Relaxed structures from a DFT study of interstitial H in amorphous In-Ga-Sn-Zn oxide (In:Ga:Sn:Zn = 2:1:1:2)

They can include metastable forms and reference structures, such as a clean host or a free molecule. Learned potentials proposed many of the starting structures, and made any amorphous part.

A periodic cell (Ga10HIn20O85Sn10Zn20, charge -1), relaxed in r2SCAN:
146
Lattice="12.1197 0 0 0 12.1197 0 0 0 12.1197" pbc="T T T"
O 0.431 9.985 0.009
Ga 8.901 7.258 0.133
In 1.457 3.018 0.242
O 6.966 7.164 0.246
O 9.091 9.238 0.276
Zn 2.097 12.065 0.392
O 6.998 0.921 0.541
O 4.65 5.439 0.489
Zn 0.153 6.79 0.497
Zn 5.561 8.372 0.579
O 4.367 11.823 0.731
Zn 5.066 1.568 0.755
O 11.552 3.081 0.757
O 2.099 6.995 1.169
Zn 8.338 3.054 1.421
O 6.896 4.494 1.559
O 11.781 8.266 1.826
O 2.225 10.493 1.828
O 9.499 1.423 1.851
O 9.289 6.767 1.863
Ga 0.331 10.016 1.908
O 7.772 10.821 1.915
Ga 4.993 4.385 1.975
Zn 2.647 8.586 1.99
O 10.895 11.081 2.035
O 2.058 3.785 2.134
Ga 9.368 9.982 2.053
Ga 11.1 4.039 2.212
O 4.704 8.823 2.235
O 4.867 2.623 2.349
Zn 4.272 10.769 2.29
O 11.934 5.665 2.408
Zn 7.794 0.521 2.506
O 1.065 0.959 2.623
O 9.348 4.156 2.747
Zn 1.925 5.713 2.675
Zn 7.88 5.747 2.786
In 10.96 0.82 3.238
O 4.17 5.563 3.171
Sn 10.792 7.224 3.197
O 9.64 8.98 3.574
Sn 1.433 2.697 3.676
O 11.526 2.963 3.743
O 6.774 7.093 3.823
O 0.588 10.027 3.843
Zn 4.983 1.425 3.88
Sn 4.787 7.597 3.879
O 2.705 7.872 3.855
O 4.122 11.826 3.867
O 7.07 1.215 4.162
In 1.86 11.836 4.302
O 9.371 11.851 4.377
O 9.605 6.378 4.649
O 1.686 4.509 4.697
O 7.48 4.569 4.743
In 9.682 4.22 4.859
O 11.984 7.502 4.86
Zn 8.259 8.094 4.892
O 11.938 0.153 4.991
In 10.726 10.329 5.027
O 2.286 1.684 5.14
In 3.763 4.591 5.059
O 4.806 2.828 5.241
Zn 6.747 2.905 5.278
Sn 1.431 8.781 5.269
O 5.011 8.993 5.366
Zn 4.575 10.848 5.536
O 4.797 6.331 5.561
Ga 6.643 5.937 5.66
O 2.565 10.493 5.847
Sn 8.337 0.59 5.872
O 9.361 2.526 6.011
O 9.518 8.994 6.203
O 0.031 9.788 6.439
O 11.056 4.798 6.476
In 10.689 7.078 6.528
O 7.442 7.298 6.523
O 2.234 7.491 6.561
In 1.048 4.248 6.73
Zn 4.161 7.899 6.696
Zn 11.765 0.654 6.78
O 6.892 1.66 6.819
O 7.398 11.075 6.783
Zn 3.972 2.051 6.927
O 4.483 0.077 6.991
O 3.202 4.199 7.057
O 9.858 0.235 7.259
O 6.3 4.955 7.325
O 0.176 2.438 7.568
In 10.322 3.233 7.848
In 8.358 9.44 7.895
In 2.836 11.238 8.039
Zn 7.029 3.007 8.237
O 11.942 7.803 8.173
O 9.539 6.892 8.259
Ga 12.066 9.785 8.275
O 0.528 11.747 8.296
In 6.237 12.089 8.296
O 1.175 5.507 8.361
O 4.057 7.075 8.423
Ga 1.693 7.372 8.353
O 5.047 2.981 8.483
Sn 4.541 5.03 8.454
In 7.644 6.242 8.477
O 1.948 9.402 8.607
O 2.693 1.174 8.794
O 8.597 4.087 8.79
O 10.21 10.168 8.973
O 4.73 10.324 9.047
O 7.249 8.23 9.131
Sn 9.403 0.031 9.232
O 7.901 1.428 9.249
Sn 0.742 1.295 9.467
O 10.762 1.583 9.62
Zn 10.912 6.795 9.557
O 7.731 10.985 9.563
O 11.035 4.684 9.736
In 5.313 8.319 9.692
O 5.972 5.903 9.838
Ga 0.801 4.767 9.977
H 0.062 9.5 9.952
O 3.423 4.667 10.074
O 5.347 0.727 10.162
In 3.933 2.489 10.176
O 1.331 3.038 10.187
O 1.606 7.256 10.267
Ga 9.429 4.205 10.504
In 1.919 9.23 10.803
O 2.663 11.156 10.791
Zn 7.216 1.919 10.977
Sn 4.628 11.185 10.95
In 10.743 9.661 11.139
O 8.502 5.602 11.224
O 5.941 3.329 11.267
O 3.971 8.211 11.335
O 9.729 11.724 11.282
O 10.69 7.395 11.375
O 0.555 0.882 11.55
In 3.03 6.212 11.519
O 6.033 9.894 11.537
O 9.012 2.844 11.65
Sn 6.477 5.249 11.699
O 1.09 5.135 11.762
In 7.727 11.054 11.895
In 10.604 1.384 12.043
O 3.218 1.936 12.041

A periodic cell (Ga10HIn20O85Sn10Zn20, charge -1), relaxed in HSE06:
146
Lattice="12.1197 0 0 0 12.1197 0 0 0 12.1197" pbc="T T T"
O 0.411 9.969 0.002
Ga 8.91 7.248 0.143
In 1.453 3.021 0.23
O 6.979 7.162 0.22
O 9.105 9.236 0.282
Zn 2.117 12.064 0.372
O 7.002 0.887 0.533
O 4.665 5.441 0.472
Zn 0.158 6.798 0.496
Zn 5.561 8.362 0.569
Zn 5.069 1.581 0.729
O 4.353 11.836 0.724
O 11.56 3.075 0.757
O 2.112 6.985 1.145
Zn 8.374 3.083 1.416
O 6.905 4.512 1.559
O 2.221 10.462 1.789
O 9.519 1.426 1.865
O 9.3 6.795 1.881
O 11.812 8.264 1.852
Ga 0.339 10.021 1.908
O 7.797 10.81 1.927
Ga 5.009 4.397 1.965
Zn 2.648 8.561 2.008
O 2.026 3.747 2.14
Ga 9.385 9.967 2.057
O 10.902 11.072 2.057
Ga 11.126 4.033 2.215
O 4.703 8.816 2.233
O 4.881 2.634 2.326
Zn 4.232 10.773 2.285
O 11.94 5.667 2.408
Zn 7.819 0.511 2.51
Zn 1.944 5.675 2.616
O 1.05 0.943 2.669
O 9.376 4.172 2.744
Zn 7.889 5.761 2.783
O 4.15 5.558 3.158
Sn 10.811 7.226 3.205
In 10.966 0.808 3.253
O 9.662 8.982 3.588
Sn 1.418 2.682 3.692
O 11.526 2.956 3.743
O 6.759 7.098 3.812
Zn 4.98 1.427 3.851
Sn 4.788 7.615 3.881
O 2.719 7.901 3.883
O 0.613 10.043 3.853
O 4.103 11.828 3.87
O 7.074 1.208 4.16
In 1.842 11.847 4.352
O 9.376 11.859 4.41
O 9.625 6.381 4.646
O 1.686 4.474 4.717
O 7.491 4.574 4.725
In 9.687 4.229 4.848
O 11.982 7.523 4.87
Zn 8.264 8.091 4.891
O 11.921 0.153 5.017
In 3.751 4.597 5.05
In 10.72 10.326 5.035
O 2.281 1.685 5.146
O 4.809 2.847 5.206
Zn 6.754 2.904 5.244
Sn 1.429 8.797 5.279
O 5.007 8.996 5.364
O 4.794 6.327 5.531
Zn 4.557 10.854 5.54
Ga 6.634 5.926 5.635
Sn 8.332 0.607 5.881
O 2.555 10.503 5.875
O 9.354 2.548 6.004
O 9.503 9.002 6.225
O 11.074 4.798 6.45
O 0.018 9.789 6.438
In 10.679 7.085 6.522
O 7.443 7.273 6.494
O 2.223 7.525 6.586
In 1.06 4.24 6.742
Zn 4.155 7.883 6.685
Zn 11.731 0.667 6.804
O 6.888 1.677 6.807
O 7.387 11.106 6.79
Zn 4.041 2.058 6.896
O 4.48 0.08 7.018
O 3.216 4.225 7.051
O 9.824 0.267 7.283
O 6.298 4.948 7.308
O 0.152 2.457 7.585
In 10.322 3.283 7.822
In 8.347 9.501 7.898
In 2.832 11.246 8.064
Zn 7.032 3.009 8.235
O 9.541 6.795 8.231
O 11.907 7.812 8.171
Ga 12.05 9.806 8.274
O 0.501 11.758 8.31
In 6.238 12.104 8.311
Sn 4.558 5.028 8.45
O 1.161 5.508 8.361
In 7.625 6.261 8.433
O 4.126 7.064 8.409
Ga 1.64 7.384 8.352
O 5.038 2.978 8.481
O 1.913 9.428 8.618
O 2.66 1.144 8.845
O 8.611 4.059 8.794
O 10.203 10.194 8.977
O 7.238 8.243 9.076
O 4.726 10.324 9.06
Sn 9.392 0.048 9.25
O 7.873 1.415 9.256
Sn 0.719 1.288 9.488
Zn 10.882 6.787 9.556
O 7.732 10.99 9.559
O 10.76 1.562 9.651
O 11.034 4.678 9.747
In 5.318 8.332 9.673
O 6.018 5.865 9.822
Ga 0.792 4.757 9.973
H 0.024 9.427 9.956
O 3.441 4.663 10.059
O 5.324 0.722 10.16
In 3.913 2.481 10.156
O 1.317 3.032 10.184
O 1.63 7.265 10.253
Ga 9.427 4.191 10.502
In 1.9 9.229 10.8
O 2.68 11.121 10.804
Zn 7.223 1.918 10.993
Sn 4.635 11.183 10.956
In 10.732 9.666 11.136
O 5.952 3.328 11.285
O 8.519 5.567 11.272
O 3.999 8.19 11.312
O 9.714 11.725 11.293
O 10.681 7.393 11.376
In 3.047 6.21 11.494
O 6.037 9.911 11.549
O 0.553 0.877 11.557
O 9.024 2.829 11.652
O 1.11 5.135 11.747
Sn 6.49 5.246 11.692
In 7.731 11.049 11.919
O 3.209 1.955 12.022
In 10.608 1.377 12.051

A periodic cell (Ga10HIn20O85Sn10Zn20, charge -1), relaxed in r2SCAN:
146
Lattice="12.1197 0 0 0 12.1197 0 0 0 12.1197" pbc="T T T"
Ga 8.852 7.247 0.126
In 1.198 3.009 0.218
In 7.465 11.258 0.2
O 11.079 3.512 0.307
O 6.939 7.126 0.25
Zn 1.939 0.089 0.431
Zn 0.172 6.724 0.436
O 8.98 9.198 0.381
O 4.605 5.461 0.521
O 0.197 1.082 0.569
Zn 5.618 8.429 0.609
O 4.699 11.707 0.803
O 6.95 1.13 0.884
Zn 4.88 1.561 0.898
O 2.095 6.941 1.176
O 2.239 10.335 1.506
Zn 8.102 2.849 1.583
O 6.794 4.436 1.65
O 11.78 8.229 1.684
O 9.32 6.67 1.808
Ga 0.381 9.945 1.799
O 9.59 1.373 1.963
O 2.067 3.821 1.967
Ga 4.865 4.361 1.982
Zn 2.755 8.497 1.955
O 10.931 10.986 1.974
Ga 10.97 4.039 2.059
Ga 9.384 9.933 2.058
O 4.724 8.857 2.247
O 7.779 10.792 2.177
O 11.902 5.617 2.339
Zn 4.083 10.827 2.366
O 4.62 2.637 2.499
Zn 1.894 5.714 2.733
O 1.564 0.821 2.816
In 11.45 0.776 2.818
O 9.273 4.067 2.796
Zn 7.864 5.717 2.763
Zn 8.11 0.437 2.874
Sn 10.834 7.194 3.112
O 4.218 5.574 3.206
O 11.763 2.879 3.345
Sn 1.678 2.721 3.574
O 6.825 7.136 3.647
O 9.742 8.963 3.558
O 2.753 7.785 3.831
O 0.691 10.09 3.757
Sn 4.867 7.567 3.86
Zn 5.068 1.423 3.969
O 4.197 11.83 3.973
O 7.101 1.314 4.276
O 9.275 11.792 4.408
O 1.855 4.574 4.554
O 9.603 6.46 4.582
O 12.079 7.456 4.712
Zn 8.296 8.099 4.662
In 1.891 11.942 4.698
In 9.702 4.336 4.834
O 11.846 0.276 4.891
O 7.52 4.632 4.917
In 10.778 10.433 4.964
In 3.913 4.57 5.068
Sn 1.493 8.752 5.144
O 2.254 1.877 5.306
O 4.901 2.8 5.384
O 4.985 8.926 5.354
Zn 6.839 2.959 5.491
Zn 4.995 10.839 5.498
O 4.898 6.322 5.583
O 2.661 10.356 5.823
Sn 8.156 0.38 5.874
Ga 6.72 5.996 5.867
O 9.62 2.74 6.149
O 11.289 5.028 6.187
O 9.552 9.085 6.202
Zn 11.142 1.405 6.288
O 7.432 7.564 6.331
O -0.001 9.598 6.3
O 6.944 10.938 6.324
In 10.76 7.271 6.43
In 1.156 4.393 6.596
O 2.161 7.557 6.65
Zn 4.11 7.859 6.687
O 7.018 1.637 6.949
O 4.536 0.037 6.966
Zn 3.934 2.063 6.982
O 3.254 4.333 7.063
O 9.727 0.191 7.212
In 7.892 9.278 7.441
O 0.078 2.684 7.476
O 6.429 5.096 7.488
O 0.91 11.758 7.642
In 10.34 4.004 7.841
In 2.942 11.099 7.887
O 9.643 6.218 7.96
Ga 0.031 10.061 8.076
O 1.038 5.587 8.332
O 11.752 7.967 8.271
In 6.14 12.068 8.348
O 4.197 7.111 8.434
Ga 1.485 7.472 8.402
Zn 7.098 2.881 8.469
Sn 4.588 5.07 8.501
O 2.909 1.363 8.568
O 5.127 3.065 8.6
O 1.746 9.485 8.751
Sn 0.94 1.307 8.883
In 7.789 6.018 8.893
O 7.787 10.776 8.894
O 8.59 3.949 9.075
O 7.374 8.06 9.109
O 4.684 10.259 9.082
O 10.746 10.53 9.245
Sn 9.291 12.069 9.204
O 7.665 1.18 9.445
Zn 10.831 6.726 9.481
H 11.245 1.49 9.749
In 5.43 8.255 9.748
O 11.078 4.667 9.799
O 10.285 1.685 9.906
Ga 0.947 4.691 9.913
O 3.288 4.715 10.017
O 5.914 5.857 10.002
O 5.24 0.679 10.242
In 3.854 2.508 10.246
O 1.348 2.924 10.209
O 1.593 7.335 10.307
Ga 9.62 4.068 10.841
In 1.951 9.284 10.903
O 2.596 11.261 10.879
Sn 4.559 11.116 11.008
Zn 7.005 1.887 11.111
O 8.495 5.552 11.206
O 10.527 7.472 11.224
In 10.54 9.671 11.165
O 9.328 11.665 11.311
O 5.693 3.262 11.448
O 4.01 8.284 11.363
O 6.155 9.918 11.436
In 3.025 6.232 11.519
O 1.079 5.148 11.695
O 8.668 2.812 11.788
Sn 6.447 5.165 11.815
O 0.282 9.998 11.919
In 10.302 1.366 12.094
O 3.055 1.803 12.093

A periodic cell (Ga10HIn20O85Sn10Zn20, charge -1), relaxed in HSE06:
146
Lattice="12.1197 0 0 0 12.1197 0 0 0 12.1197" pbc="T T T"
Ga 8.799 7.324 0.081
In 1.249 2.98 0.239
O 6.925 7.143 0.248
In 7.574 11.234 0.186
O 11.227 3.419 0.429
O 8.962 9.291 0.407
Zn 2.103 0.093 0.468
O 4.622 5.425 0.525
O 0.275 0.998 0.609
Zn 5.59 8.441 0.606
Zn 0.337 6.587 0.653
O 6.929 1.057 0.807
O 4.361 11.793 0.803
Zn 4.909 1.583 0.863
O 2.225 6.839 1.243
O 2.204 10.228 1.478
Zn 8.198 2.905 1.577
O 6.847 4.459 1.624
O 9.354 6.704 1.731
O 11.838 8.156 1.676
Ga 0.364 9.909 1.762
O 9.628 1.364 1.94
O 2.059 3.749 2.037
Ga 4.939 4.363 1.998
Zn 2.747 8.452 2.009
O 10.942 10.958 2.013
Ga 11.051 3.984 2.139
Ga 9.367 9.961 2.094
O 7.774 10.829 2.194
O 4.72 8.845 2.274
O 11.926 5.589 2.432
Zn 4.077 10.793 2.392
O 4.722 2.636 2.478
Zn 7.898 5.781 2.696
In 11.514 0.748 2.777
O 9.329 4.089 2.807
Zn 2.019 5.642 2.81
Zn 8.161 0.456 2.881
O 1.604 0.788 2.885
Sn 10.828 7.187 3.1
O 4.245 5.542 3.228
O 11.783 2.818 3.437
O 9.753 8.948 3.546
Sn 1.68 2.672 3.647
O 6.824 7.151 3.61
O 0.694 10.062 3.758
Sn 4.882 7.559 3.873
O 2.764 7.745 3.88
Zn 5.08 1.404 3.951
O 4.239 11.803 3.985
O 7.128 1.301 4.282
O 9.256 11.743 4.43
O 9.579 6.467 4.535
O 1.89 4.52 4.604
O 12.039 7.485 4.709
Zn 8.287 8.104 4.652
In 9.671 4.383 4.843
In 1.847 11.908 4.771
O 11.821 0.266 4.879
In 10.786 10.42 4.942
O 7.509 4.625 4.954
In 3.943 4.551 5.099
Sn 1.474 8.736 5.148
O 2.287 1.816 5.347
O 4.9 2.777 5.382
O 4.972 8.896 5.365
Zn 6.846 2.928 5.484
Zn 4.978 10.81 5.512
O 4.914 6.309 5.57
O 2.662 10.316 5.827
Sn 8.125 0.325 5.872
Ga 6.726 5.995 5.89
Zn 11.117 1.455 6.243
O 9.624 2.812 6.151
O 11.294 5.095 6.18
O 9.543 9.087 6.196
O 7.426 7.575 6.312
O 12.11 9.611 6.294
O 6.928 10.903 6.332
In 10.749 7.295 6.426
In 1.153 4.458 6.63
O 2.103 7.537 6.659
Zn 4.051 7.815 6.659
O 7.014 1.593 6.939
Zn 3.897 2.013 6.957
O 4.534 12.114 7.017
O 3.244 4.395 7.068
O 9.703 0.249 7.19
O 0.073 2.74 7.437
In 7.888 9.277 7.438
O 6.406 5.134 7.513
O 0.987 11.763 7.587
In 10.343 4.048 7.802
O 9.583 6.214 7.914
In 2.952 11.066 7.916
Ga 0.05 10.117 8.051
O 11.735 7.961 8.253
Zn 7.066 2.863 8.442
O 1.008 5.586 8.392
O 4.152 7.098 8.418
Ga 1.452 7.473 8.427
In 6.148 12.054 8.374
Sn 4.572 5.077 8.505
O 2.889 1.418 8.579
O 5.116 3.081 8.566
O 1.72 9.482 8.756
Sn 0.921 1.315 8.862
In 7.752 6.061 8.894
O 7.827 10.8 8.873
O 8.559 3.951 8.998
O 7.288 8.089 9.073
O 4.684 10.248 9.123
Sn 9.309 0.001 9.174
O 10.764 10.599 9.197
O 7.664 1.188 9.44
Zn 10.765 6.749 9.432
H 11.206 1.599 9.671
In 5.357 8.236 9.718
O 11.003 4.698 9.816
O 10.261 1.74 9.906
Ga 0.847 4.678 9.957
O 3.323 4.697 10.032
O 5.875 5.904 10.001
O 5.229 0.676 10.23
In 3.869 2.529 10.209
O 1.279 2.94 10.235
O 1.627 7.35 10.325
Ga 9.477 4.052 10.694
O 2.589 11.241 10.841
In 1.915 9.295 10.916
O 10.203 7.643 10.992
Sn 4.543 11.145 11.024
Zn 7.055 1.888 11.121
O 8.417 5.54 11.143
In 10.492 9.726 11.103
O 9.38 11.709 11.275
O 5.767 3.289 11.389
O 4.025 8.265 11.367
In 3.052 6.216 11.502
O 6.114 10.012 11.546
O 1.101 5.152 11.714
O 8.745 2.816 11.804
Sn 6.436 5.181 11.79
O 0.22 9.938 11.898
In 10.411 1.4 12.08
O 3.096 1.893 12.051

A periodic cell (Ga10HIn20O85Sn10Zn20, charge -1), relaxed in r2SCAN:
146
Lattice="12.1197 0 0 0 12.1197 0 0 0 12.1197" pbc="T T T"
In 7.509 11.195 0.002
Ga 8.829 7.212 0.091
In 1.258 2.973 0.249
O 11.127 3.618 0.253
O 6.985 6.983 0.351
O 8.857 9.249 0.395
O 4.601 5.306 0.478
Zn 0.436 6.72 0.587
Zn 5.671 8.309 0.554
O 0.15 1.12 0.656
O 7.008 1.023 0.76
Zn 5.048 1.605 0.796
O 4.523 11.751 0.906
Zn 2.606 0.144 1.222
O 2.303 7.035 1.223
O 2.064 10.315 1.221
Zn 8.247 2.867 1.506
O 6.846 4.346 1.636
O 11.807 8.191 1.629
O 9.393 6.63 1.75
Ga 0.261 9.958 1.651
O 9.562 1.353 1.827
O 2.115 3.852 1.972
Ga 11.037 4.111 2.014
Ga 4.879 4.318 1.985
Zn 2.856 8.725 1.966
Ga 9.205 9.954 2.085
O 7.508 10.777 2.122
O 10.813 10.948 2.053
O 4.866 8.855 2.236
O 12.009 5.641 2.38
Zn 5.366 10.781 2.405
O 4.653 2.588 2.45
Zn 8.081 0.457 2.747
In 11.414 0.817 2.684
Zn 7.888 5.72 2.696
O 1.694 0.863 2.801
O 9.348 4.083 2.762
Zn 2.09 5.798 2.755
Sn 10.861 7.198 3.079
O 4.253 5.57 3.199
O 11.802 2.886 3.263
O 9.684 8.916 3.499
Sn 1.686 2.788 3.591
O 6.866 7.126 3.624
O 0.765 10.126 3.66
O 2.81 7.853 3.817
Zn 5.147 1.434 3.933
Sn 4.917 7.577 3.87
O 4.658 11.741 3.876
O 7.206 1.391 4.197
O 9.128 11.631 4.297
O 1.907 4.607 4.588
O 9.668 6.435 4.558
O 11.737 0.304 4.738
O 12.097 7.563 4.684
Zn 8.319 8.042 4.689
In 1.721 11.965 4.678
In 9.757 4.313 4.81
In 10.739 10.412 4.842
O 7.576 4.647 4.902
In 3.963 4.569 5.081
Sn 1.534 8.832 5.12
O 2.173 1.87 5.297
O 4.917 2.788 5.342
Zn 6.873 2.978 5.448
O 4.973 8.935 5.362
Zn 5.014 10.854 5.55
O 4.939 6.316 5.579
Sn 8.113 0.341 5.789
O 2.665 10.526 5.805
Ga 6.758 5.965 5.902
O 9.744 2.737 6.125
O 11.383 5.049 6.169
O 9.594 9.037 6.163
O 0.045 9.78 6.205
O 7.411 7.568 6.344
Zn 11.231 1.298 6.364
In 10.814 7.232 6.39
O 6.949 10.917 6.408
In 1.206 4.408 6.657
O 2.199 7.735 6.703
Zn 4.163 7.857 6.714
O 7.059 1.653 6.864
O 4.567 0.133 6.978
Zn 3.97 2.076 7.011
O 9.684 0.141 7.078
O 3.291 4.255 7.069
O 6.456 4.991 7.475
In 7.99 9.247 7.482
O 0.089 2.753 7.57
O 0.459 12.07 7.59
In 10.379 3.995 7.81
In 2.916 11.286 7.849
O 9.64 6.18 7.879
Ga 12.071 10.217 7.975
O 11.792 7.995 8.193
Zn 7.14 2.853 8.386
O 1.154 5.666 8.376
O 4.26 7 8.408
In 6.142 11.917 8.398
Sn 4.609 4.979 8.536
Ga 1.51 7.589 8.454
O 2.729 1.297 8.571
O 5.124 2.957 8.595
O 1.658 9.817 8.69
In 7.831 5.94 8.908
O 4.733 10.194 8.878
Sn 0.69 1.347 9.026
O 7.862 10.728 8.96
O 8.665 3.882 9.053
O 7.422 7.989 9.12
O 10.618 10.437 9.088
Sn 9.371 12.103 9.092
O 7.69 1.147 9.373
Zn 10.838 6.759 9.383
In 5.454 8.283 9.628
O 10.786 1.367 9.712
O 11.131 4.752 9.769
Ga 0.997 4.693 9.913
O 3.26 4.6 10.019
O 5.982 5.664 9.974
In 3.872 2.348 10.225
O 5.153 0.494 10.263
O 1.156 2.881 10.254
O 1.732 7.676 10.315
O 1.154 12.05 10.447
Ga 9.737 4.117 10.861
In 1.807 9.779 10.874
Zn 7.116 1.862 11.039
O 10.215 7.564 10.985
In 10.339 9.652 11.014
Sn 4.32 10.956 11.057
O 8.495 5.463 11.212
O 9.349 11.681 11.219
H 0.763 0.181 11.308
O 4.33 7.975 11.317
O 5.728 3.119 11.448
In 3.096 6.306 11.461
O 6.054 9.941 11.458
O 8.799 2.738 11.665
O 1.181 5.23 11.67
Sn 6.454 5.069 11.813
O 0.012 9.989 11.846
In 10.397 1.344 11.902
O 3.069 1.785 12.112

A periodic cell (Ga10HIn20O85Sn10Zn20, charge -1), relaxed in HSE06:
146
Lattice="12.1197 0 0 0 12.1197 0 0 0 12.1197" pbc="T T T"
In 7.522 11.176 0.005
Ga 8.833 7.218 0.087
In 1.257 2.958 0.242
O 11.14 3.638 0.26
O 6.998 6.974 0.349
O 8.874 9.257 0.392
O 4.618 5.301 0.477
Zn 5.672 8.292 0.549
O 0.131 1.129 0.65
Zn 0.463 6.707 0.622
O 7.01 0.985 0.733
Zn 5.056 1.6 0.777
O 4.507 11.748 0.909
Zn 2.603 0.135 1.245
O 2.329 7.017 1.222
O 2.055 10.309 1.244
Zn 8.286 2.892 1.515
O 6.867 4.358 1.627
O 11.829 8.19 1.648
Ga 0.262 9.958 1.646
O 9.413 6.656 1.746
O 9.561 1.351 1.828
O 2.084 3.819 1.977
Ga 11.055 4.117 2.021
Ga 4.912 4.324 1.985
Zn 2.852 8.716 1.979
O 10.819 10.951 2.038
Ga 9.221 9.948 2.081
O 7.53 10.768 2.115
O 4.865 8.837 2.236
O 4.686 2.594 2.428
O 12.014 5.65 2.397
Zn 5.377 10.765 2.393
In 11.412 0.818 2.671
Zn 2.119 5.763 2.741
Zn 7.898 5.75 2.674
Zn 8.096 0.438 2.757
O 1.671 0.854 2.813
O 9.371 4.104 2.774
Sn 10.875 7.208 3.088
O 4.251 5.556 3.201
O 11.796 2.878 3.26
O 9.696 8.918 3.497
Sn 1.66 2.774 3.598
O 6.852 7.132 3.611
O 0.753 10.133 3.682
O 2.811 7.872 3.839
Zn 5.167 1.44 3.914
Sn 4.912 7.579 3.873
O 4.736 11.737 3.875
O 7.23 1.389 4.202
O 9.098 11.593 4.323
O 1.914 4.578 4.597
O 9.683 6.443 4.551
O 11.688 0.309 4.723
O 12.089 7.592 4.698
Zn 8.319 8.034 4.678
In 1.65 11.971 4.705
In 9.754 4.337 4.819
In 10.723 10.403 4.85
O 7.586 4.654 4.92
In 3.96 4.56 5.084
Sn 1.526 8.854 5.129
O 2.142 1.858 5.287
O 4.915 2.789 5.329
Zn 6.879 2.975 5.436
O 4.957 8.925 5.361
Zn 5.015 10.846 5.549
O 4.94 6.304 5.558
Sn 8.08 0.315 5.794
O 2.643 10.561 5.814
Ga 6.753 5.963 5.911
O 9.77 2.783 6.138
O 11.395 5.074 6.178
O 9.59 9.025 6.171
O 0.036 9.811 6.21
O 7.4 7.573 6.323
Zn 11.196 1.302 6.375
In 10.813 7.235 6.393
O 6.94 10.901 6.427
In 1.209 4.405 6.666
O 2.189 7.775 6.716
Zn 4.147 7.828 6.702
O 7.073 1.66 6.853
O 4.595 0.126 7.005
Zn 4.006 2.071 7.022
O 9.636 0.157 7.085
O 3.298 4.26 7.067
O 6.449 4.989 7.477
In 7.984 9.232 7.477
O 0.366 0.021 7.571
O 0.094 2.795 7.6
In 10.384 4.02 7.81
O 9.618 6.176 7.872
In 2.959 11.284 7.863
Ga 12.067 10.294 7.963
O 11.786 7.974 8.184
Zn 7.154 2.835 8.386
O 1.176 5.652 8.382
O 4.287 6.971 8.392
Ga 1.485 7.569 8.446
In 6.146 11.883 8.43
Sn 4.614 4.963 8.54
O 2.712 1.278 8.567
O 5.122 2.948 8.6
O 1.635 9.896 8.684
In 7.82 5.93 8.904
O 4.73 10.18 8.886
Sn 0.68 1.363 9.024
O 7.873 10.715 8.951
O 8.674 3.882 9.055
O 7.385 7.972 9.088
O 10.621 10.451 9.09
Sn 9.365 12.101 9.09
O 7.676 1.125 9.379
Zn 10.81 6.768 9.374
In 5.433 8.273 9.608
O 10.772 1.359 9.718
O 11.125 4.769 9.772
Ga 0.976 4.691 9.916
O 3.284 4.587 10.023
O 5.997 5.629 9.971
In 3.878 2.338 10.223
O 5.118 0.472 10.258
O 1.141 2.886 10.258
O 1.774 7.706 10.28
O 1.124 12.07 10.441
In 1.803 9.796 10.844
Ga 9.738 4.12 10.859
O 10.17 7.593 10.952
In 10.348 9.665 11.009
Zn 7.142 1.864 11.054
Sn 4.316 10.948 11.082
O 8.496 5.455 11.22
O 9.345 11.677 11.214
H 0.747 0.209 11.3
O 4.355 7.943 11.301
O 5.748 3.118 11.448
In 3.107 6.297 11.451
O 6.045 9.952 11.478
O 8.823 2.738 11.673
O 1.197 5.245 11.656
Sn 6.46 5.066 11.808
O 0.024 9.957 11.835
In 10.39 1.334 11.896
O 3.063 1.786 12.096
